Computed values

According to r2SCAN, Ba4KF10 [I4/m, no. 87] has a V/N of 19.8 Å^3/atom.
At the r2SCAN level, Ra2MgB2O6 [R-3m, no. 166] shows a Pugh's ratio B/G of 2.98, a longitudinal elastic wave velocity (v_l) of 4.36 km/s, a transverse sound velocity of 2.10 km/s, an average speed of sound of 2.36 km/s, a Debye characteristic temperature of 297 K and a minimum lattice thermal conductivity of 0.85 W m-1 K-1.
At the r2SCAN level, Ga4CuCa [Cmcm, no. 63] shows an electric field gradient (EFG) V_zz at calcium nuclei of 1.45 ×10²¹ V/m², an asymmetry parameter of the electric field gradient at Ca of 0.10, a Ca NQCC (absolute value) of 1.43 MHz, a maximum calcium nuclear quadrupole resonance (NQR) frequency of 0.306 MHz, an electric field gradient (EFG) V_zz at copper nuclei of -0.15 ×10²¹ V/m² and an asymmetry parameter of the electric field gradient at Cu of 0.80.
At the r2SCAN+rVV10 level, La4CBi2 [I4/mmm, no. 139] shows a ⟨ε_2^inter⟩ (800–2500 nm) of 13.